[PET-OMAD-S (machine-learned potential)] tetragonal ordered HgS0.5Se0.5 (#115): volume per atom = 27 Å3/atom